First-principles data

[harmonic transition-state theory on RPBE//rev-vdW-DF2] reaction HfCl* → Hf* + Cl* on Si-terminated HfSi(210) (axes b < c < a): log10 of the forward rate constant in s⁻¹ (200 °C) = -0.6, log10 of the forward rate constant in s⁻¹ (300 °C) = 1.7, log10 of the forward rate constant in s⁻¹ (400 °C) = 3.4, log10 of the backward rate constant in s⁻¹ (300 °C, per site at unit coverages) = 9.5
[RPBE] Si dangling bond (three O back bonds) near the SiO2/Si(001) interface (model 2), 2.6 Å into the amorphous SiO2 from interface 1, total charge 0, reaction: Si-H + H′2 → Si-H′ + HH′ (remark: one path at one site in one model; the same calculation in HSE06 missed its lab check): energy of the initial state relative to the neutral passivated site alone and H2 in the gas = 0.10 eV, energy of the transition state relative to the neutral passivated site alone and H2 in the gas = 2.99 eV, energy of the final state relative to the neutral passivated site alone and H2 in the gas = 0.24 eV
[LC-ωPBE-D3(BJ)/SMD//B3LYP-D4] the aqueous cleavage of the Si-N bond of SiH-NH at a corner of the cage Si4(NH)6, whose other corners bear H (a cluster model of silicon nitride) by HF, 3 further explicit waters, etchant at 1 mol/L, associative path (remark: this method missed its lab check): Gibbs energy of the reactant complex relative to the separated reactants (25 °C) = 5.2 kJ/mol, Gibbs energy of the first transition state relative to the separated reactants (Si-F forms, 25 °C) = 16.8 kJ/mol, Gibbs energy of the intermediate relative to the separated reactants (adduct, 25 °C) = -55.1 kJ/mol, Gibbs energy of the product complex relative to the separated reactants (25 °C) = -117.1 kJ/mol
[rev-vdW-DF2] the reaction Ir(CO)2* → Ir(CO)* + CO* on Si-terminated IrSi(011) (axes b < a < c) (remark: the barrier may be too low, as DFT didn't follow the whole path): Ir-C distance in the transition state (breaking bond) = 3.02 Å, magnitude of the transition state's imaginary frequency (rigid slab) = 25 cm-1, net Bader charge on the adsorbate in the transition state = -0.78 e, zero-point correction to the forward barrier = -0.02 eV
[r2SCAN+rVV10 on rescaled rev-vdW-DF2 geometries] Zn-doped stepped Ir(211) (one dopant atom on the Ir site 0.7 Å below the surface) (remark: the same calculation in rev-vdW-DF2 missed its lab check on pure metals): substitution energy (Zn taken from solid Zn, Ir returned to solid Ir) = -0.99 eV, segregation energy (from the like site 4.6 Å deep, negative if this site is favored) = -0.95 eV
[r2SCAN+rVV10] initially clean NiSi(010) (Pnma setting, b the shortest axis) after adsorption of 14.2 Br/nm², removal of one surface atom as SiBr4(g), A = 1.13 nm² per surface cell (remark: not checked against measurements; a rebuilt layer, which a real surface needn't reach; an upper bound; the starting surface has a lower form): removal energy (at the easiest site found, with any ligands taken from the surface) = 0.10 eV
[a mean-field microkinetic model on rev-vdW-DF2 (worse than guessing on published processes)] plasma-free ALD of Ru metal on Ru(0001) by successive pulses of RuOF4, HI and H2, doses: 10 Pa for 2 s then 100 Pa for 10 s then 100 Pa for 10 s, with 5 s purges (remark: this model missed its lab check; depends on steps whose barriers are unknown; rests on which adsorbates are assumed to crowd each other; the precursor may go on decomposing, so the real window may end far lower; the film may be impure; by-products leave only because the model's crowding weakens their binding): lowest temperature of the ALD window (scanned from 50 to 400 °C) = 350 °C, highest temperature of the ALD window (scanned from 50 to 400 °C) = 400 °C
[scalar-relativistic Hartree-Fock] pair of neutral Zn and I atoms in vacuum, state: lowest found, energy reference: free atoms (remark: not checked against measurements): interaction energy (2.2 Å apart) = -0.504 eV, interaction energy (2.4 Å apart) = -1.091 eV
[r²SCAN] the fcc Rh(111) / 7 atomic planes of Ti-terminated rock-salt TiN(111) / fcc Rh(111) junction, listed from the bottom up, matched at 9:7:9 surface cells, strained by up to 1.2%, each crystal's close-packed rows turned from the last one's by 19° then 19°, the two leads twinned (remark: an idealized interface): net Bader charge per area of the lower Rh = -7.8 e/nm², net Bader charge per area of the TiN = 15.6 e/nm², net Bader charge per area of the upper Rh = -7.8 e/nm²
[r²SCAN] Ga-Zn-O in the amorphous phase (Ga:Zn at. ratio 1:2), O atom (bonded to 1 Ga and 3 Zn; 2.72 Å from the defect) at an O vacancy holding one H (charge -1; as H on metal; the missing O was bonded to 2 Ga and 1 Zn; nearest metals Ga at 1.6 Å, Ga at 1.7 Å, Zn at 2.1 Å, Zn at 2.6 Å and Zn at 3.5 Å) (remark: not checked against measurements; a learned potential made the glass; metals trap two of the electrons, and in HSE06 such forms are almost never as stable as charge +1; without the cell's charged background, about 0.2 eV higher per unit of positive charge; with the core hole its sign may differ): initial-state O 1s binding-energy shift (relative to its element's mean in the defect-free film) = -0.24 eV, initial-state O 1s binding-energy shift (relative to the same atom without the defect) = -0.15 eV
[ωB97X-D3(BJ)] gaseous NiI2⁻, doublet, anion of: nickel diiodide: zero-point energy = 0.036 eV
[r²SCAN] monoclinic HfO2 (P21/c), interstitial N, charge +2, C1 symmetry, atom: the defect's N, with 2 O and 4 Hf as neighbours: on-site force constant (stiffest axis, with all other atoms held) = 41.9 eV/Å², on-site force constant (middle axis, with all other atoms held) = 29.2 eV/Å², on-site force constant (softest axis, with all other atoms held) = 4.59 eV/Å²
[optB88-vdW//r2SCAN+rVV10] amorphous Ta2O5 with 4.7 OH per nm², reaction O-H* + MoO2Cl2 → O-MoO2Cl* + HCl at a full inhibitor layer of acetic acid (bound by AcOH + OH* → C2H3O2* + H2O; 3.9 per nm²), less one molecule per cell,, 1.27 nm² cell (remark: not checked against measurements; one patch of a glass that a learned potential made; other bonds change too; the slab has a lower form): reaction energy (from the separated reactants to the adsorbed products) = -1.00 eV, reaction energy (from the separated reactants to the separated products) = -0.63 eV
[HSE06 + Boltzmann transport with a constant mean free path] LiRuGa2 (Fm-3m), r2SCAN structure (remark: not checked against measurements): transverse orbital magnetoresistance Δρ/ρ (averaged over three axes, with field times mean free path at 100 T nm) = 0.38 %, transverse orbital magnetoresistance Δρ/ρ (averaged over three axes, with field times mean free path at 1000 T nm) = 15 %, longitudinal orbital magnetoresistance Δρ/ρ (averaged over three axes, with field times mean free path at 100 T nm) = 0.20 %, longitudinal orbital magnetoresistance Δρ/ρ (averaged over three axes, with field times mean free path at 1000 T nm) = 7.3 %
[ωB97X-D3(BJ)] the reactant complex of the gas-phase reaction MoOCl4 + Si(OH)2(OSiH3)2 → MoO(OSi(OH)(OSiH3)2)Cl3 + HCl, singlet; second reactant: a molecular model of a geminal silanol; surface modeled: silica: H-Cl distance (bond that the reaction forms) = 2.63 Å, H-Cl Mayer bond order (bond that the reaction forms) = 0.00
[rev-vdW-DF2] Si3H8(ad) + Br(ad) → SiH3SiH2SiH2(ad) + HBr(ad) on TiSi2(021) (C49 phase, Si termination, a < c < b): Si-H distance in the transition state (breaking bond) = 2.15 Å, H-Br distance in the transition state (forming bond) = 1.75 Å, magnitude of the transition state's imaginary frequency (rigid slab) = 566 cm-1, net Bader charge on the adsorbate in the transition state = -0.42 e, zero-point correction to the forward barrier = -0.08 eV